First-principles data

When α-cadmium(II) sulfate(100) (thickness t = 13.0 Å) is calculated with PBEsol, the conduction band minimum below the vacuum level is 4.68 eV. When trigonal In$_2$GaP$_3$(11$\bar{2}$0) in P3m1, no. 156 (thickness t = 8.1 Å) is calculated with PBEsol, the conduction band minimum below the vacuum level is 4.03 eV. We ran HSE06@PBE on the (10$\bar{1}$0) facet of hexagonal MgTe (magnesium telluride) in P6$_3$mc, no. 186 (thickness t = 3.9 Å) and found that its conduction band minimum below the vacuum level is 2.68 eV. We ran PBE+D3(BJ) on hexagonal KMgSb(10$\bar{1}$0) in P6$_3$mc, no. 186 (thickness t = 8.3 Å) and found that its conduction band minimum below the vacuum level is 1.87 eV. When a 2D sheet of trigonal MoSSe in P$\bar{3}$m1, no. 164 (4L) is calculated with HSE06@PBE, the conduction band minimum below the vacuum level is 3.47 eV. We ran HSE06 on a neutral selenium antisite on the sulfur site (site 1 of 3) in a sheet of HfSSe (27 atoms/cell) and found that its conduction band minimum below the vacuum level is 4.74 eV. We ran HSE06 on a 2D sheet of B$_4$PN$_3$ and found that its conduction band minimum below the vacuum level is 1.93 eV. When trigonal Sn$_2$GeSeTe$_2$(11$\bar{2}$0) in P3m1, no. 156 (thickness t = 4.3 Å) is calculated with PBEsol, the conduction band minimum below the vacuum level is 3.92 eV. We ran r2SCAN on rhombohedral PbSnTe$_2$(11$\bar{2}$0) in R$\bar{3}$m, no. 166 (thickness t = 9.0 Å) and found that its conduction band minimum below the vacuum level is 3.85 eV. When a 2D sheet of monoclinic In$_6$Te$_3$Se$_2$S in Cm, no. 8 (2L) is calculated with HSE06 (remark: doubtful), the conduction band minimum below the vacuum level is 4.00 eV. We ran HSE06@PBE on a 2D sheet of molybdic oxide-II in P2$_1$/m, no. 11 (2L) and found that its conduction band minimum below the vacuum level is 6.29 eV. Experimentally, MoO3 (Pnma) has an electron affinity of 6.4 eV. When a 2D sheet of orthorhombic MgSn$_2$O$_3$ in Cmme, no. 67 (1 ML) is calculated with r²SCAN+D3(BJ), the conduction band minimum below the vacuum level is 2.58 eV. We ran HSE06 on a 2D sheet of monoclinic PbMnCl$_2$I$_2$ in P2/m, no. 10 (1 ML) (remark: doubtful: the step to a band edge, which was taken from another method's bands, may not hold here) and found that its conduction band minimum below the vacuum level is 3.15 eV. We ran PBE on orthorhombic Sn$_2$SiGe(110) in Imm2, no. 44 (H-terminated 12.4 Å slab) and found that its conduction band minimum below the vacuum level is 4.07 eV. We ran HSE06@PBE on the (11-20) surface of Li2TaNbO6 in R-3 (7.8 Å film) and found that its conduction band minimum below the vacuum level is 3.50 eV. We ran SCAN on the (100) surface of ZrGe2SiO8 in Cmmm (9.3 Å film) and found that its conduction band minimum below the vacuum level is 5.78 eV.